## HfZn2Ge in P4/mmm, No. 123
hybrid DFT (HSE06) results
volume per atom: 16.4 Å^3/atom

## ZrWSn2Se8 in C2/m, No. 12
DFT-PBEsol results
speed of sound (shear waves, polycrystal): 1.611 km s⁻¹
elastic-constant Debye temperature TD: 181.5 K